| Formula | Symmetry | System | Method | Remark | Result |
|---|---|---|---|---|---|
| clean (111) surface of palladium | - | C atom (bonded to 2 H and 2 C; one of 2 alike) of intact adsorbed Ru(EtCp)2, coverage 0.95 per nm² | r2SCAN on r2SCAN+rVV10 geometries | partly dissociated, with a bond stretched by over 18% | ground-state q_Bader(C) 0.06 e; Bader charge on C in the core-hole state, including the charge of the hole -1.08 e; extra electrons in the adsorbate's Bader volumes with the core hole relative to the ground state (overestimate of charge transfer) 0.68; max–min spread in initial-state C 1s chemical shifts among like atoms 0.16 eV |
| Pbcn GeO2 (001) slab model (α-PbO2 prototype, 6 cation layers, no substrate) | - | indexed on a 4.3 × 5.3 × 4.8 Å cell, bare | r2SCAN+rVV10 | not checked against measurements | average surface M–O_3c bond length 1.90 Å; mean Bader charge of 3-coordinate oxygen at the surface -1.27 e |
| non-crystalline In–Ga–Zn oxide with [In]:[Ga]:[Zn] = 2:1:3 | - | O atom (of a hydroxyl; neighbours Zn at 2.12 Å (which has 4 O), In at 2.24 Å (6 O), In at 2.26 Å (5 O); H at 1.006 Å; 1.01 Å from the defect) at interstitial H (charge -1; as a hydroxyl; nearest metals Zn at 2.6 Å, Zn at 2.6 Å, In at 2.6 Å, In at 2.8 Å and In at 2.8 Å) | HSE06 on r2SCAN geometries | such values missed their lab check; a learned potential made the glass; it may ionize in a larger cell; metals trap two of the electrons, and in HSE06 such forms are almost never as stable as charge +1; includes a lasting rearrangement of the glass | ¹⁷O C_Q -3.81 MHz; EFG asymmetry parameter η 0.78 |
| clean (10-10) surface of AlN | - | O atom (bonded to 3 Al of the surface) of reacted W(CO)6 (split into C6O5W (on Al and N) and O (on Al)), coverage 1.08 per nm² | HSE06 ΔSCF on r2SCAN+rVV10 geometries | its lab check passed, but had no case like this; other products may be lower | BE(O 1s) relative to E_vac of the surface prior to adsorption (single-line experimental calibration) 536.18 eV |
| wurtzite GaN | P63mc | interstitial Ta, net spin 1 μB at charge +4 and 0 μB at charge +3, in a metastable form at charge +3 | HSE06 hybrid DFT | the same atoms are lower as another defect; such values missed their lab check | emission linewidth at 0 K for electron capture by the +4 charge state 0.32 eV |
| single layer of Ga2Se3 adopting an α-In2Se3-type lattice | - | at -1% biaxial strain, in a form with both metals fourfold, on the polar form's lattice | DFT (PBEsol) | not checked against measurements; the gap closes away from the polar form, so it's sensitive to the k-mesh | total energy minus that of the polar structure 92.21 meV per 5-atom cell |
| Si dangling bond backed by Si_2O, with added OH, in the interface region of SiO2 on a Si(001) substrate | - | 1.3 Å into the Si from interface 1 | r2SCAN meta-GGA | one site in one model; shallow levels aren't counted; a lower structure may be missing; its depth differs with its charge | thermodynamically stable charge state across the entire band gap of Si 0.00 e |
| orthorhombic dinickel silicide (Ni2Si) | Pnma, #62 | S bound to the Ni vacancy, the lowest of the inequivalent Ni sites, S next to 8 Ni, one Si atom moved from its own site to a site of Ni | r2SCAN meta-GGA | - | lowest of the three local vibrational mode energies of S (host atoms fixed) 33 meV; intermediate ħω of the three localized S modes in a rigid host lattice 33 meV; highest of the three localised-mode energies of sulfur (frozen host) 45 meV |
| diffusion of the O interstitial or interstitialcy along the (10-12) twin boundary in WC-type TaN | - | - | r2SCAN meta-GGA | not checked against measurements | barrier height for diffusive migration along [1-210] 1.39 eV; barrier height for diffusive migration along [10-1-1] 4.19 eV; lowest-direction migration energy relative to bulk -2.86 eV; migration barrier in the easiest direction minus the bulk's, plus the segregation energy -6.17 eV |
| a-Si2N2O carrying 1.7 NH2, 3.4 OH and 3.4 NH groups per square nanometre | - | surface Si atom (bonded to O and 3 N, and to O of the adsorbate; 2.0 Å below the adsorbate-free surface's top heavy atom) beside intact adsorbed MeCHO, coverage 0.85 per nm² | HSE06 ΔSCF on r2SCAN+rVV10 geometries | its lab check passed, but had no case like this; one small patch, and a learned potential made the glass; the surface is metastable, as it has a lower form; at best metastable, as a reacted form is lower | BE(Si 2p3/2) relative to E_vac of the surface prior to adsorption (single-line experimental calibration) 107.39 eV; XPS chemical shift of Si 2p3/2 from the substrate component 0.68 eV |
| amorphous In-Ga-Zn oxide (In:Ga:Zn = 3:1:1) | - | H atom (neighbours Zn at 1.66 Å (which has 4 O), In at 2.15 Å (5 O), In at 2.36 Å (5 O); nearest O at 2.42 and 2.47 Å) at an O vacancy with one H 2.9 Å away (charge 0; as H on metal; the missing O was bonded to 2 In, 1 Ga and 1 Zn; the metals nearest to the vacant site are Ga at 1.6 Å, In at 2.2 Å, In at 2.3 Å, Zn at 2.4 Å and Ga at 3.2 Å) | r2SCAN meta-GGA | not checked against measurements; a learned potential made the glass; the structure isn't a minimum in HSE06; it may ionize in a larger cell; this form is never the stable one in HSE06 | isotropic ¹H HFCC 60.3 MHz; principal value of A(¹H) with the smallest magnitude 58.8 MHz; A_mid(¹H) (hyperfine principal value of intermediate magnitude) 59.2 MHz; largest-magnitude eigenvalue of the ¹H hyperfine matrix 63.0 MHz |
| Br diffusion along the Σ5 (310)[001] symmetric tilt grain boundary in fcc Rh | - | - | RPBE | the same calculation in r2SCAN missed its lab check | activation energy Q for diffusion parallel to [001], incl. any defect formation 1.56 eV; activation energy Q for diffusion parallel to [1-30], incl. any defect formation 1.49 eV; activation energy difference relative to bulk diffusion, along the easiest direction -1.23 eV; Ea,gb(min) − Ea,bulk + ΔE_seg -2.60 eV |